- orthorhombic B2 Co2 Fe3(101) (Cmmm, No. 65): r²SCAN WF 5.03 eV
- cubic Mo1 V1(110) (Pm-3m, No. 221): GGA-PBEsol WF 4.70 eV
- tetragonal Ag1 Bi1 Ga4 Ni3 Rh2(001) (P4/nmm, No. 129), no spin: r²SCAN WF 4.10 eV
- trigonal Bi2 C6 Hf6 Na1 Ta1(0001) (P-3m1, No. 164): r²SCAN WF 2.85 eV
- trigonal Li1 S6 Ta2(11-21) (P-31m, No. 162): r2SCAN+D4 WF 4.40 eV
- tetragonal Ge3 Sr5(102) (I4/mcm, No. 140): r²SCAN WF 2.71 eV
- hexagonal Ag3 Zn4(12-30) (P63/m, No. 176): r²SCAN WF 4.43 eV
- hexagonal B1 Ga3 Nb2 Zr3(21-30) (P63/mcm, No. 193): r²SCAN WF 4.48 eV
- tetragonal N2 Ru1 Zn1(102) (I-42d, No. 122): r²SCAN WF 4.98 eV
- trigonal C4 Hg2 Ta3 Ti2(0001) (P-3m1, No. 164): r²SCAN WF 4.46 eV
- ScMnCo (Imma), (121) surface: r²SCAN WF 3.74 eV
- cubic S6 Sc5 Se2(110) (P4332, No. 212): r2SCAN+rVV10 WF 5.59 eV